Calculated properties

- Ca3SiO (Imma, no. 74), uniaxial strain ∥ [010]: -3.6%: r2SCAN+D4 strain energy 11.75 meV per atom, uniaxial normal stress (compression negative) -5.154 GPa
- B2PSb (P-4m2, no. 115), shear strain of +1.12% between the [110] and [001] directions: DFT-PBEsol strain energy 0.714 meV per atom, shearing stress 1.451 GPa
- InPS2Se2 (P1, no. 1): DFT-PBEsol Debye characteristic temperature from elastic data 192.5 K
- NbPdGe (P63/mmc, no. 194): DFT-PBEsol bulk resistivity × MFP, basal plane 18.49 10⁻¹⁶ Ω m², ρλ along the c-axis 14.02 10⁻¹⁶ Ω m², ν_VRH 0.348, isotropic aggregate V_P 5.384 km s⁻¹, v_t (polycrystal) 2.599 km s⁻¹, Debye characteristic temperature from elastic data 348.6 K
- Sc2CrMn2Fe (C2/m, no. 12): DFT-r2SCAN (remark: doubtful) Sc-site bond length averaged over the 16 nearest neighbours 3.061 Å
- Ba2InPO6 (Fm-3m, no. 225), lattice fixed to that of Ba2InSbO6: HISS+SOC theoretical minimum direct band gap 1.730 eV
- Hf3Se3S2Te (P1, no. 1): rVV10 (remark: doubtful) electron band mass 0.49 m_e
- BaPdSnSi2 (I4mm, no. 107): SevenNet-l3i5 (machine-learned potential) V/N 22.9 Å3/atom